Simulation summary

When CsLuO2 (phase not stated) is measured, the density is 7.8 g/cm³. At the r²SCAN level, CsLuO$_2$ (P6$_3$/mmc) shows a mass per unit volume of 8.00 g/cm^3, an E$_{compound}$ − E$_{competing}$ phases of 5 meV atom⁻¹ and an atomisation energy per atom of 5.54 eV per atom. At the r²SCAN level, LaCuO$_3$ (R-3c) shows a mass per unit volume of 7.24 g/cm^3 and an atomisation energy per atom of 5.54 eV per atom. According to r²SCAN, ThGaAl$_{44}$Si$_{14}$ (P4/m) has a mass per unit volume of 3.29 g/cm^3, an E$_{compound}$ − E$_{competing}$ phases of 178 meV atom⁻¹, an atomisation energy per atom of 3.73 eV per atom and a DOS(E$_F$) of 0.38 per eV per atom. According to r²SCAN, Pt2Nb11N10 (P3m1) has a mass per unit volume of 9.54 g/cm^3, an E$_{compound}$ − E$_{competing}$ phases of 129 meV atom⁻¹, an atomisation energy per atom of 6.77 eV per atom and a DOS(E$_F$) of 0.24 per eV per atom. At the r2SCAN+rVV10 level, La3RuSbSiO2Cl (P4/nmm) shows a mass per unit volume of 6.48 g/cm^3, an E$_{compound}$ − E$_{competing}$ phases of 16 meV atom⁻¹, an atomisation energy per atom of 6.22 eV per atom and a DOS(E$_F$) of 0.23 per eV per atom. At the r²SCAN level, Ru$_3$Be (P6$_3$/mmc) shows a mass per unit volume of 10.33 g/cm^3, an E$_{compound}$ − E$_{competing}$ phases of 270 meV atom⁻¹, an atomisation energy per atom of 5.58 eV per atom and a DOS(E$_F$) of 0.58 per eV per atom. At the r²SCAN level, Li$_{15}$Al$_{16}$O$_{32}$ (R-3m) shows a mass per unit volume of 3.39 g/cm^3, an atomisation energy per atom of 5.66 eV per atom and a DOS(E$_F$) of 0.201 per eV per atom. According to r²SCAN, BeAl$_4$SbAs$_3$Te (Cm) has a mass per unit volume of 4.08 g/cm^3, an E$_{compound}$ − E$_{competing}$ phases of 37 meV atom⁻¹ and an atomisation energy per atom of 3.64 eV per atom. At the r²SCAN level, ScHf$_3$Zr$_2$C$_4$N$_2$ (Pmma) shows a mass per unit volume of 9.35 g/cm^3, an atomisation energy per atom of 7.53 eV per atom and a DOS(E$_F$) of 0.14 per eV per atom. According to r2SCAN+U, PtTi$_{15}$O$_{32}$ (I-4m2) has a mass per unit volume of 4.28 g/cm^3 and an E$_{compound}$ − E$_{competing}$ phases of 24 meV atom⁻¹. At the r²SCAN level, La$_2$Mn$_3$O$_9$ (P-3c1) shows a mass per unit volume of 6.11 g/cm^3, an E$_{compound}$ − E$_{competing}$ phases of 65 meV atom⁻¹ and an atomisation energy per atom of 5.71 eV per atom. At the r²SCAN level, WGeSi (P4/nmm) shows a mass per unit volume of 10.50 g/cm^3, an E$_{compound}$ − E$_{competing}$ phases of 14 meV atom⁻¹, an atomisation energy per atom of 5.65 eV per atom and a DOS(E$_F$) of 0.11 per eV per atom. At the r²SCAN level, Mg2RhCu3 (R-3m) shows a mass per unit volume of 6.56 g/cm^3, an E$_{compound}$ − E$_{competing}$ phases of 14 meV atom⁻¹, an atomisation energy per atom of 3.64 eV per atom and a DOS(E$_F$) of 0.41 per eV per atom. According to r²SCAN, KLaBi$_2$O$_5$ (Pnma) has a mass per unit volume of 6.58 g/cm^3, an E$_{compound}$ − E$_{competing}$ phases of 62 meV atom⁻¹ and an atomisation energy per atom of 4.63 eV per atom. According to r²SCAN, Rb$_3$Sc$_8$S$_{12}$ (P-3m1) has a mass per unit volume of 3.18 g/cm^3, an E$_{compound}$ − E$_{competing}$ phases of 14 meV atom⁻¹, an atomisation energy per atom of 5.12 eV per atom and a DOS(E$_F$) of 0.30 per eV per atom. According to r²SCAN, Tl$_2$MgSiO$_4$ (Pc) has a mass per unit volume of 7.07 g/cm^3, an E$_{compound}$ − E$_{competing}$ phases of 32 meV atom⁻¹ and an atomisation energy per atom of 4.92 eV per atom.